Relaxed structures from a DFT study of these cases:
- Ge on Ga's site with added H near the interface of Al2O3 on GaN(0001)
- Ge on Ga's site near the interface of Al2O3 on GaN(0001)

They can include metastable forms and reference structures, such as a clean host or a free molecule. Learned potentials proposed many of the starting structures, and made any amorphous part.

A periodic cell (Al52Ga74GeH5N75O79, charge +2), relaxed in r2SCAN:
286
Lattice="11.4785 0 0 -0.4415 11.47 0 -0.3313 -0.3754 23.6772" pbc="T T T"
N 7.859 5.501 0.043
N 0.795 10.091 0.043
N 8.739 2.462 0.121
N 2.526 4.008 0.07
N 10.953 4.788 0.132
N 6.538 0.175 0.234
N 0.335 1.691 0.195
N 4.746 6.268 0.178
N 6.96 8.557 0.157
N 3.902 9.366 0.191
N 1.683 7.065 0.255
N 10.041 7.837 0.302
N 9.153 10.894 0.293
Ga 5.159 1.487 0.666
Ga 2.158 2.199 0.694
Ga 7.352 3.742 0.675
Ga 4.31 4.469 0.747
Ga 2.546 10.631 0.74
Ga 10.475 3.011 0.772
Ga 1.227 5.244 0.795
Ga 9.573 6.006 0.804
Ga 6.555 6.753 0.773
Ga 3.479 7.576 0.82
Ga 0.341 8.358 0.831
Ga 5.666 9.832 0.824
Ga 10.965 11.341 0.796
Ga 8.297 0.736 0.852
Ga 8.68 9.089 0.888
N 5.184 1.445 2.664
N 2.112 2.205 2.674
N 10.502 2.975 2.727
N 7.393 3.733 2.677
N 4.306 4.492 2.714
N 1.228 5.267 2.743
N 6.53 6.79 2.736
N 2.541 10.626 2.712
N 10.953 11.378 2.745
N 8.286 0.695 2.783
N 9.61 6.018 2.757
N 3.436 7.566 2.762
N 0.353 8.332 2.772
N 8.721 9.095 2.816
N 5.646 9.858 2.765
Ga 3.433 0.941 3.331
Ga 0.354 1.702 3.349
Ga 5.639 3.218 3.325
Ga 2.549 3.981 3.35
Ga 6.505 0.188 3.36
Ga 8.723 2.49 3.361
Ga 10.942 4.754 3.376
Ga 7.838 5.501 3.356
Ga 4.763 6.274 3.351
Ga 1.673 7.045 3.385
Ga 10.056 7.804 3.38
Ga 6.952 8.57 3.399
Ga 3.87 9.36 3.364
Ga 0.796 10.114 3.381
Ga 9.176 10.888 3.39
N 6.516 0.181 5.317
N 3.423 0.933 5.307
N 0.347 1.691 5.324
N 8.736 2.472 5.324
N 5.641 3.223 5.295
N 2.539 3.987 5.317
N 10.942 4.751 5.338
N 7.847 5.517 5.315
N 4.758 6.291 5.312
N 1.661 7.045 5.348
N 10.064 7.808 5.345
N 6.961 8.589 5.349
N 3.864 9.359 5.332
N 0.784 10.105 5.342
N 9.186 10.882 5.354
Ga 8.283 0.687 5.945
Ga 5.188 1.448 5.938
Ga 7.402 3.739 5.944
Ga 4.316 4.5 5.915
Ga 6.529 6.794 5.944
Ga 3.435 7.564 5.941
Ga 0.343 8.321 5.949
Ga 2.543 10.628 5.938
Ga 11.392 -0.087 5.952
Ga 2.109 2.207 5.953
Ga 10.501 2.967 5.956
Ga 1.222 5.259 5.973
Ga 9.608 6.02 5.953
Ga 8.738 9.087 5.955
Ga 5.635 9.873 5.952
N 8.296 0.668 7.907
N 5.167 1.438 7.895
N 2.105 2.205 7.922
N 10.514 2.948 7.924
N 7.412 3.736 7.902
N 4.316 4.51 7.865
N 9.613 6.027 7.913
N 6.542 6.814 7.896
N 3.425 7.574 7.899
N 8.759 9.083 7.913
N 5.62 9.887 7.91
N 2.478 10.609 7.941
N 1.21 5.272 7.955
N 0.359 8.367 7.958
N -0.473 11.33 7.97
Ga 8.733 2.453 8.533
Ga 5.631 3.231 8.5
Ga 2.576 3.991 8.527
Ga 4.772 6.295 8.48
Ga 6.969 8.613 8.512
Ga 3.873 9.345 8.544
Ga 9.161 10.862 8.549
Ga 6.511 0.205 8.558
Ga 3.423 0.949 8.583
Ga 0.36 1.705 8.587
Ga 10.901 4.748 8.569
Ga 7.841 5.525 8.553
Ga 1.694 7.046 8.575
Ga 10.039 7.785 8.585
Ge 0.798 10.075 8.581
N 5.625 3.248 10.431
N 4.778 6.324 10.404
N 6.994 8.671 10.448
N 6.486 0.257 10.512
N 3.393 0.921 10.536
N 8.739 2.451 10.472
N 2.603 3.984 10.488
N 10.872 4.75 10.546
N 7.812 5.53 10.521
N 10.061 7.753 10.537
N 3.849 9.378 10.481
N 0.804 10.021 10.502
N 9.203 10.878 10.492
N 0.348 1.671 10.57
N 1.697 7.034 10.557
Ga 7.386 3.715 11.048
Ga 1.222 5.211 10.995
Ga -0.074 -0.144 11.078
Ga 10.464 2.946 11.134
Ga 4.38 4.561 11.061
Ga 6.508 6.868 11.06
Ga 3.495 7.586 11.09
Ga 8.772 9.108 11.109
Ga 5.639 9.926 11.061
Ga 8.276 0.68 11.175
Ga 5.14 1.527 11.179
Ga 2.128 2.228 11.179
Ga 0.322 8.196 11.24
Ga 2.564 10.62 11.216
Ga 9.527 6.011 11.28
H 8.384 0.585 12.706
O 1.087 5.029 12.823
O 6.576 7.386 12.823
O 7.311 3.329 12.865
O 4.787 4.776 12.902
O 3.885 7.516 12.887
O 9.104 8.95 12.941
O 5.336 10.009 12.872
O 4.735 1.939 12.961
O 1.831 2.443 13.002
O -0.254 10.867 12.987
O 10.401 2.984 13.071
O 9.05 6.137 13.145
O 2.537 10.795 13.105
O 0.23 7.868 13.158
H 11.128 0.086 13.404
Al 5.603 3.307 13.748
Al 8.122 7.657 13.657
Al 0.518 3.581 13.784
Al 5.296 8.392 13.809
Al 8.73 2.898 13.89
Al 4.05 6.065 13.902
Al 0.856 6.374 13.935
Al 4.181 10.903 13.944
Al 10.533 9.048 14.2
Al 1.227 11.126 14.437
Al 2.886 2.383 14.455
O 2.448 6.18 14.733
O 8.656 1.331 14.767
O -0.257 5.238 14.847
O 6.969 8.623 14.841
Al 9.36 5.732 14.936
O 5.53 0.493 15.021
O 4.126 3.59 14.985
O 4.276 9.44 14.977
O 5.084 6.861 15.059
O 9.667 7.63 15.123
O 0.363 0.728 15.152
O 3.038 0.721 15.212
O 6.653 2.985 15.222
O 8.971 4.024 15.173
O 0.669 9.57 15.21
O 9.439 10.251 15.203
O 1.39 3.09 15.304
Al 10.09 0.505 15.5
Al 7.023 1.194 15.601
O 7.544 5.962 15.646
Al 7.949 9.64 15.939
Al 6.496 7.321 16.133
Al 7.451 4.239 16.28
Al 4.516 0.857 16.531
Al 2.477 6.534 16.466
Al 0.653 2.043 16.642
O 7.301 11.119 16.564
Al 4.322 3.972 16.719
Al -0.101 5.18 16.66
Al 4.103 9.192 16.674
O 0.751 6.715 16.773
O 2.648 8.239 16.807
O 10.347 1.565 16.851
Al 0.943 8.918 16.878
O 9.753 5.841 16.955
Al 9.581 7.615 17.088
O 7.944 8.279 17.079
O 6.168 1.449 17.217
O 3.819 2.374 17.288
O 5.906 4.542 17.35
O 3.183 5.218 17.388
O 5.339 8.067 17.353
O 10.712 8.93 17.431
O 0.153 3.668 17.494
O 3.996 10.775 17.473
O 8.494 3.85 17.765
Al 7.15 0.364 18.094
O 1.513 1.381 18.079
Al 9.5 2.476 18.066
O 1.522 9.804 18.437
Al 9.053 5.369 18.714
O 8.494 1.189 18.776
Al 3.337 2.329 18.999
O 9.668 7.212 19
Al 5.069 7.684 19.07
Al 10.284 9.359 19.119
Al 1.551 -0.037 19.159
Al 5.888 4.647 19.191
O 5.915 10.791 19.259
O -0.623 11.061 19.296
Al 0.33 3.504 19.375
O 2.162 3.674 19.376
O 10.706 4.979 19.435
Al 2.915 5.336 19.38
O 4.635 6.013 19.393
O 1.641 6.646 19.419
O 3.738 8.818 19.422
O 8.687 10.141 19.363
Al 4.103 10.653 19.384
O 10.565 2.242 19.48
O 3.392 0.595 19.585
Al 9.879 0.533 19.703
O 4.836 3.264 19.669
O 7.526 5.211 19.707
Al 1.931 8.45 19.651
Al -0.222 6.681 19.84
O 6.498 8.097 19.941
Al 7.124 9.685 19.877
O 0.092 8.508 20.079
O 1.585 -0.296 21.121
O 6.736 2.081 21.35
O 0.533 3.644 21.303
O 3.036 5.16 21.301
O 3.974 10.621 21.328
O 9.339 0.646 21.426
O 3.407 2.287 21.535
O 5.797 4.778 21.536
O 2.03 8.636 21.47
Al 5.248 2.941 21.561
O 8.959 3.863 21.582
O 10.769 6.322 21.567
O 7.245 9.762 21.644
Al 3.156 0.456 21.676
Al 7.595 5.137 21.657
O 8.016 6.925 21.731
O 4.825 7.643 21.742
O 10.026 9.272 21.752
Al 0.474 9.595 21.773
Al 8.347 2.141 21.913
Al 2.235 3.651 21.851
Al 10.603 4.521 21.929
Al 6.627 8.073 21.895
Al 4.473 5.9 21.996
Al 3.656 9 22.012
Al 9.619 7.536 22.155
Al 8.765 10.488 22.151
H 6.245 -0.23 22.89
H -0.021 1.295 22.85
H 1.353 6.719 22.912
N 3.089 0.515 23.65
N 5.259 2.868 23.65

A periodic cell (Al52Ga74GeH5N75O79, charge +2), relaxed in r2SCAN:
286
Lattice="11.4785 0 0 -0.4415 11.47 0 -0.3313 -0.3754 23.6772" pbc="T T T"
N 7.85 5.493 0.037
N 0.789 10.085 0.041
N 8.731 2.457 0.115
N 2.52 4.004 0.073
N 10.944 4.783 0.129
N 6.532 0.167 0.232
N 0.329 1.686 0.192
N 4.739 6.259 0.183
N 6.954 8.549 0.157
N 3.895 9.358 0.191
N 1.675 7.058 0.254
N 10.034 7.83 0.301
N 9.148 10.887 0.294
Ga 5.153 1.48 0.664
Ga 2.15 2.194 0.694
Ga 7.343 3.735 0.67
Ga 4.304 4.46 0.75
Ga 2.539 10.624 0.738
Ga 8.291 0.731 0.849
Ga 10.466 3.005 0.768
Ga 1.217 5.238 0.797
Ga 9.563 6 0.802
Ga 6.549 6.744 0.773
Ga 3.471 7.568 0.821
Ga 0.334 8.352 0.829
Ga 5.66 9.823 0.823
Ga 10.96 11.335 0.795
Ga 8.674 9.082 0.886
N 5.176 1.437 2.661
N 2.104 2.197 2.672
N 10.494 2.966 2.722
N 7.386 3.723 2.673
N 4.299 4.481 2.714
N 1.22 5.257 2.743
N 6.523 6.779 2.734
N 2.535 10.618 2.709
N 10.946 11.371 2.741
N 8.28 0.688 2.778
N 9.602 6.008 2.755
N 3.429 7.556 2.761
N 0.345 8.323 2.769
N 8.715 9.086 2.812
N 5.64 9.849 2.764
Ga 3.425 0.933 3.329
Ga 0.346 1.695 3.347
Ga 5.633 3.209 3.325
Ga 4.757 6.263 3.348
Ga 6.5 0.182 3.355
Ga 8.716 2.482 3.361
Ga 2.542 3.971 3.351
Ga 10.933 4.743 3.377
Ga 7.83 5.49 3.356
Ga 1.665 7.035 3.381
Ga 10.047 7.795 3.378
Ga 6.948 8.559 3.395
Ga 3.862 9.351 3.36
Ga 0.788 10.106 3.377
Ga 9.169 10.88 3.384
N 6.513 0.175 5.311
N 3.414 0.924 5.306
N 0.339 1.682 5.319
N 8.73 2.464 5.324
N 5.635 3.212 5.294
N 2.532 3.974 5.319
N 10.933 4.738 5.337
N 7.838 5.504 5.315
N 4.753 6.276 5.308
N 1.653 7.033 5.342
N 10.054 7.796 5.341
N 6.96 8.574 5.342
N 3.856 9.347 5.326
N 0.776 10.095 5.335
N 9.179 10.871 5.344
Ga 11.382 -0.095 5.946
Ga 8.283 0.677 5.943
Ga 5.181 1.438 5.933
Ga 7.396 3.726 5.948
Ga 4.31 4.487 5.916
Ga 6.523 6.782 5.942
Ga 3.429 7.547 5.929
Ga 0.334 8.31 5.94
Ga 5.634 9.861 5.93
Ga 2.533 10.618 5.932
Ga 2.095 2.195 5.957
Ga 10.495 2.954 5.964
Ga 1.212 5.247 5.969
Ga 9.599 6.008 5.952
Ga 8.733 9.081 5.957
N 8.304 0.657 7.901
N 5.161 1.426 7.891
N 2.085 2.191 7.93
N 10.511 2.929 7.933
N 7.401 3.723 7.909
N 4.309 4.494 7.868
N 1.199 5.261 7.948
N 9.602 6.011 7.911
N 6.534 6.802 7.895
N 3.422 7.55 7.885
N 0.348 8.354 7.941
N 8.755 9.081 7.915
N 5.625 9.873 7.878
N 2.467 10.595 7.937
N -0.485 11.323 7.95
Ga 6.518 0.186 8.527
Ga 8.727 2.441 8.541
Ga 5.622 3.216 8.508
Ga 2.563 3.98 8.522
Ga 4.77 6.277 8.482
Ga 6.964 8.604 8.505
Ga 3.884 9.325 8.493
Ga 3.414 0.941 8.566
Ga 0.342 1.673 8.619
Ga 10.892 4.734 8.569
Ga 7.832 5.514 8.558
Ga 1.684 7.037 8.558
Ga 10.03 7.773 8.576
Ge 0.767 10.068 8.567
Ga 9.17 10.859 8.574
N 5.607 3.224 10.45
N 4.78 6.301 10.417
N 6.982 8.664 10.44
N 3.881 9.351 10.422
N 6.506 0.235 10.463
N 3.389 0.91 10.541
N 8.729 2.445 10.48
N 2.59 3.973 10.481
N 10.863 4.739 10.542
N 7.797 5.521 10.528
N 1.694 7.028 10.537
N 10.053 7.743 10.524
N 0.777 10.012 10.469
N 9.221 10.878 10.515
N 0.33 1.627 10.605
Ga 1.211 5.208 10.986
Ga 3.494 7.574 11.044
Ga 2.556 10.574 11.032
Ga 5.174 1.47 11.139
Ga 10.46 2.929 11.14
Ga 7.375 3.704 11.057
Ga 4.363 4.541 11.071
Ga 6.508 6.872 11.075
Ga 8.762 9.105 11.086
Ga 5.644 9.932 11.066
Ga 8.28 0.663 11.179
Ga 2.098 2.222 11.164
Ga 0.313 8.197 11.223
Ga 9.519 6.006 11.277
Ga -0.527 11.285 11.288
H 8.314 0.578 12.711
O 1.074 5.042 12.811
O 6.55 7.436 12.833
O 7.28 3.316 12.874
O 4.741 4.731 12.935
O 3.856 7.617 12.866
O 9.074 8.968 12.908
O 5.329 10.134 12.873
O 4.885 1.667 12.98
O 1.825 2.481 12.985
O 2.577 10.407 12.973
O 10.387 3.015 13.073
O 9.022 6.148 13.131
O 0.238 7.858 13.121
O -0.206 10.713 13.067
H 2.705 9.456 13.17
Al 8.121 7.69 13.662
Al 5.585 3.201 13.763
Al 0.499 3.612 13.779
Al 5.296 8.524 13.811
Al 8.72 2.922 13.886
Al 4.073 6.139 13.854
Al 0.853 6.389 13.921
Al 4.181 11.176 13.958
Al 10.543 9.175 14.08
Al 1.037 11.091 14.389
Al 2.784 2.333 14.48
O 2.468 6.194 14.69
O 3.024 0.583 14.805
O 8.67 1.356 14.757
O -0.256 5.251 14.839
O 6.955 8.687 14.84
Al 9.354 5.765 14.919
O 4.25 9.575 14.943
O 4.116 3.431 14.972
O 5.059 6.947 15.044
O 9.628 7.658 15.084
O 5.561 0.557 15.19
O 6.66 2.989 15.247
O 8.952 4.063 15.159
O 0.677 9.526 15.206
O 9.44 10.28 15.195
O 0.414 0.733 15.294
O 1.355 3.085 15.315
Al 10.131 0.532 15.439
Al 7.102 1.236 15.674
O 7.519 5.995 15.659
Al 7.966 9.68 15.936
Al 6.488 7.374 16.119
Al 7.448 4.269 16.278
Al 2.51 6.541 16.427
Al 4.103 9.238 16.633
O 7.328 11.149 16.604
Al 4.728 0.891 16.731
Al 0.616 2.044 16.681
Al 4.315 3.937 16.685
Al -0.096 5.202 16.651
O 0.779 6.73 16.742
O 10.301 1.592 16.839
O 2.677 8.245 16.784
O 9.761 5.873 16.941
Al 0.947 8.885 16.859
Al 9.571 7.644 17.039
O 7.939 8.315 17.072
O 6.297 1.517 17.348
O 3.83 2.327 17.289
O 5.886 4.525 17.331
O 3.183 5.194 17.334
O 5.337 8.115 17.34
O 10.719 8.925 17.422
O 0.144 3.69 17.498
O 4.035 10.787 17.519
O 8.501 3.877 17.76
O 1.532 1.407 18.115
Al 9.507 2.504 18.085
Al 7.241 0.35 18.169
O 1.533 9.793 18.423
Al 9.043 5.402 18.705
O 8.536 1.224 18.851
Al 3.29 2.318 19.003
O 9.656 7.232 18.998
Al 5.064 7.692 19.047
Al 10.281 9.354 19.101
Al 1.565 -0.053 19.156
Al 5.873 4.642 19.169
O 5.941 10.784 19.292
O -0.611 11.057 19.282
Al 0.332 3.541 19.379
O 2.157 3.697 19.356
O 10.692 4.998 19.431
Al 2.915 5.344 19.372
O 4.625 6.018 19.355
O 1.637 6.649 19.404
O 3.742 8.818 19.446
O 8.689 10.149 19.352
Al 4.128 10.644 19.428
O 10.606 2.256 19.482
O 3.404 0.583 19.594
Al 1.931 8.451 19.647
Al 9.928 0.556 19.728
O 4.812 3.265 19.657
O 7.509 5.214 19.695
Al -0.233 6.695 19.838
O 6.492 8.077 19.937
Al 7.144 9.652 19.878
O 0.091 8.515 20.074
O 1.586 -0.305 21.118
O 6.729 2.08 21.342
O 0.536 3.673 21.3
O 3.036 5.163 21.295
O 3.977 10.618 21.349
O 9.361 0.647 21.442
O 3.387 2.287 21.524
Al 5.238 2.939 21.546
O 5.786 4.775 21.528
O 2.025 8.627 21.47
O 8.954 3.861 21.573
Al 7.586 5.13 21.644
O 10.767 6.328 21.566
O 7.257 9.741 21.643
Al 3.149 0.454 21.681
O 8.012 6.915 21.729
O 4.823 7.633 21.747
O 10.025 9.268 21.752
Al 0.47 9.586 21.77
Al 8.341 2.138 21.907
Al 2.231 3.66 21.859
Al 10.595 4.528 21.929
Al 6.622 8.06 21.898
Al 4.468 5.895 22.005
Al 3.651 8.988 22.013
Al 9.611 7.534 22.154
Al 8.768 10.483 22.153
H -0.03 1.288 22.848
H 6.236 -0.238 22.888
H 1.345 6.711 22.911
N 3.082 0.511 23.649
N 5.25 2.861 23.643

A periodic cell (Al52Ga74GeH5N75O79, charge +2), relaxed in HSE06:
286
Lattice="11.4785 0 0 -0.4415 11.47 0 -0.3313 -0.3754 23.6772" pbc="T T T"
N 7.851 5.494 0.043
N 0.789 10.086 0.046
N 8.733 2.457 0.123
N 2.52 4.003 0.072
N 10.946 4.782 0.131
N 6.532 0.168 0.238
N 0.33 1.687 0.2
N 4.739 6.262 0.186
N 6.953 8.55 0.16
N 3.894 9.358 0.19
N 1.675 7.059 0.26
N 10.035 7.831 0.3
N 9.149 10.888 0.293
Ga 5.153 1.48 0.668
Ga 2.151 2.195 0.696
Ga 7.344 3.736 0.672
Ga 2.54 10.625 0.738
Ga 10.468 3.006 0.773
Ga 4.303 4.463 0.75
Ga 1.219 5.239 0.798
Ga 9.565 6 0.801
Ga 6.549 6.745 0.774
Ga 3.47 7.57 0.823
Ga 0.333 8.353 0.831
Ga 5.658 9.824 0.825
Ga 10.96 11.336 0.798
Ga 8.291 0.729 0.852
Ga 8.675 9.083 0.885
N 5.176 1.438 2.664
N 2.105 2.199 2.675
N 10.494 2.968 2.727
N 7.386 3.725 2.676
N 4.299 4.483 2.715
N 1.22 5.257 2.745
N 6.524 6.78 2.734
N 2.535 10.62 2.71
N 10.946 11.372 2.745
N 8.281 0.689 2.781
N 9.603 6.01 2.755
N 3.429 7.558 2.763
N 0.345 8.324 2.772
N 8.715 9.087 2.811
N 5.639 9.85 2.766
Ga 3.426 0.934 3.331
Ga 0.346 1.696 3.348
Ga 5.633 3.21 3.325
Ga 4.757 6.265 3.348
Ga 6.5 0.182 3.356
Ga 8.716 2.483 3.362
Ga 2.542 3.972 3.353
Ga 10.933 4.745 3.377
Ga 7.831 5.491 3.355
Ga 1.665 7.036 3.382
Ga 10.047 7.796 3.378
Ga 6.948 8.56 3.394
Ga 3.862 9.352 3.361
Ga 0.789 10.107 3.378
Ga 9.17 10.88 3.386
N 6.513 0.176 5.312
N 3.414 0.925 5.308
N 0.339 1.683 5.32
N 8.73 2.465 5.325
N 5.634 3.214 5.294
N 2.532 3.976 5.32
N 10.933 4.739 5.338
N 7.839 5.506 5.314
N 4.753 6.278 5.309
N 1.654 7.034 5.342
N 10.054 7.798 5.342
N 6.96 8.575 5.342
N 3.856 9.348 5.328
N 0.776 10.097 5.336
N 9.179 10.872 5.346
Ga 11.383 -0.094 5.946
Ga 8.283 0.678 5.942
Ga 5.182 1.44 5.932
Ga 7.395 3.728 5.947
Ga 4.31 4.489 5.916
Ga 6.523 6.784 5.941
Ga 3.429 7.548 5.928
Ga 0.335 8.312 5.939
Ga 5.635 9.862 5.928
Ga 2.533 10.619 5.932
Ga 2.096 2.197 5.957
Ga 10.496 2.956 5.963
Ga 1.213 5.249 5.968
Ga 9.599 6.01 5.951
Ga 8.733 9.082 5.956
N 8.304 0.659 7.901
N 5.161 1.427 7.891
N 2.085 2.192 7.93
N 10.511 2.932 7.931
N 7.4 3.726 7.907
N 4.308 4.496 7.868
N 1.2 5.263 7.947
N 9.602 6.014 7.91
N 6.534 6.803 7.894
N 3.422 7.551 7.885
N 0.349 8.359 7.941
N 8.755 9.082 7.914
N 5.625 9.875 7.877
N 2.464 10.596 7.938
N -0.483 11.322 7.951
Ga 6.518 0.187 8.525
Ga 8.727 2.445 8.535
Ga 5.622 3.217 8.506
Ga 2.562 3.983 8.521
Ga 4.77 6.278 8.482
Ga 6.964 8.605 8.503
Ga 3.885 9.327 8.49
Ga 3.413 0.943 8.564
Ga 0.342 1.674 8.617
Ga 10.892 4.736 8.567
Ga 7.832 5.516 8.556
Ga 1.683 7.039 8.556
Ga 10.031 7.775 8.574
Ge 0.768 10.07 8.565
Ga 9.171 10.86 8.57
N 5.606 3.226 10.447
N 4.781 6.3 10.417
N 6.982 8.667 10.438
N 3.882 9.352 10.417
N 6.504 0.236 10.462
N 3.387 0.913 10.538
N 8.729 2.452 10.473
N 2.589 3.977 10.48
N 10.863 4.742 10.539
N 7.796 5.522 10.526
N 1.695 7.03 10.534
N 10.054 7.745 10.521
N 0.779 10.012 10.462
N 9.222 10.879 10.512
N 0.329 1.629 10.603
Ga 1.209 5.211 10.986
Ga 3.496 7.575 11.04
Ga 2.558 10.574 11.028
Ga 5.172 1.472 11.138
Ga 10.459 2.933 11.138
Ga 7.373 3.705 11.056
Ga 4.362 4.542 11.072
Ga 6.51 6.875 11.072
Ga 8.763 9.106 11.082
Ga 5.642 9.933 11.067
Ga 8.281 0.67 11.166
Ga 2.096 2.225 11.159
Ga 0.314 8.198 11.221
Ga 9.518 6.01 11.273
Ga -0.525 11.285 11.282
H 8.328 0.606 12.704
O 1.065 5.046 12.811
O 6.555 7.441 12.829
O 7.274 3.315 12.872
O 4.73 4.729 12.941
O 3.861 7.616 12.86
O 9.078 8.966 12.905
O 5.325 10.132 12.874
O 4.884 1.671 12.975
O 1.824 2.493 12.979
O 2.589 10.399 12.961
O 10.382 3.019 13.07
O 9.021 6.153 13.13
O 0.238 7.855 13.119
O -0.2 10.71 13.061
H 2.724 9.454 13.161
Al 8.124 7.692 13.66
Al 5.579 3.195 13.765
Al 0.496 3.613 13.775
Al 5.299 8.524 13.809
Al 8.712 2.922 13.884
Al 4.075 6.146 13.851
Al 0.849 6.388 13.923
Al 4.172 11.169 13.962
Al 10.544 9.174 14.076
Al 1.023 11.089 14.394
Al 2.777 2.327 14.474
O 2.469 6.199 14.686
O 3.009 0.577 14.783
O 8.668 1.357 14.756
O -0.258 5.251 14.839
O 6.96 8.685 14.837
Al 9.348 5.769 14.92
O 4.254 9.573 14.946
O 4.113 3.415 14.98
O 5.062 6.956 15.037
O 9.619 7.659 15.085
O 5.548 0.561 15.193
O 6.661 2.986 15.244
O 8.942 4.068 15.152
O 0.668 9.523 15.209
O 9.443 10.282 15.188
O 0.406 0.729 15.299
O 1.346 3.076 15.308
Al 10.125 0.533 15.441
Al 7.099 1.231 15.667
O 7.514 5.995 15.671
Al 7.976 9.673 15.926
Al 6.489 7.379 16.115
Al 7.448 4.268 16.279
Al 2.509 6.536 16.425
Al -0.1 5.2 16.649
Al 4.102 9.232 16.634
O 7.334 11.143 16.589
Al 4.74 0.888 16.745
Al 0.613 2.041 16.681
Al 4.315 3.926 16.691
O 0.781 6.724 16.738
O 10.3 1.597 16.835
O 2.673 8.242 16.78
O 9.76 5.868 16.935
Al 0.942 8.875 16.857
Al 9.564 7.637 17.044
O 7.938 8.318 17.069
O 6.311 1.505 17.345
O 3.84 2.319 17.306
O 5.886 4.511 17.337
O 3.188 5.193 17.33
O 5.334 8.108 17.341
O 10.716 8.915 17.425
O 0.148 3.69 17.497
O 4.039 10.781 17.522
O 8.505 3.875 17.759
O 1.527 1.406 18.117
Al 9.509 2.502 18.083
Al 7.255 0.333 18.158
O 1.524 9.787 18.423
Al 9.045 5.393 18.707
O 8.544 1.213 18.841
Al 3.302 2.32 19.021
O 9.652 7.214 18.992
Al 5.061 7.693 19.05
Al 10.291 9.362 19.1
Al 1.568 -0.053 19.155
Al 5.874 4.641 19.172
O 5.947 10.777 19.286
O -0.61 11.06 19.288
Al 0.336 3.538 19.375
O 2.161 3.696 19.361
O 10.695 4.993 19.429
Al 2.917 5.344 19.376
O 4.626 6.017 19.355
O 1.636 6.648 19.407
O 3.738 8.817 19.447
O 8.695 10.142 19.362
Al 4.13 10.639 19.428
O 10.603 2.258 19.481
O 3.403 0.579 19.593
Al 1.925 8.45 19.648
Al 9.93 0.559 19.732
O 4.817 3.268 19.67
O 7.511 5.204 19.7
Al -0.238 6.69 19.834
O 6.484 8.082 19.944
Al 7.148 9.65 19.883
O 0.085 8.508 20.075
O 1.589 -0.309 21.118
O 0.538 3.675 21.298
O 3.041 5.161 21.296
O 3.975 10.616 21.346
O 9.358 0.647 21.443
O 6.733 2.094 21.356
O 3.387 2.284 21.52
O 5.788 4.78 21.535
O 2.021 8.629 21.468
Al 5.242 2.947 21.557
O 8.957 3.861 21.583
Al 7.587 5.128 21.649
O 10.759 6.325 21.562
O 7.263 9.737 21.645
Al 3.148 0.45 21.681
O 8.01 6.915 21.732
O 4.821 7.634 21.751
O 10.031 9.267 21.759
Al 0.471 9.588 21.775
Al 8.342 2.141 21.918
Al 2.234 3.659 21.856
Al 10.597 4.527 21.93
Al 6.621 8.059 21.902
Al 4.47 5.895 22.008
Al 3.647 8.988 22.011
Al 9.61 7.533 22.154
Al 8.772 10.481 22.152
H 6.236 -0.239 22.896
H -0.031 1.289 22.859
H 1.344 6.713 22.919
N 5.249 2.862 23.65
N 3.083 0.512 23.651
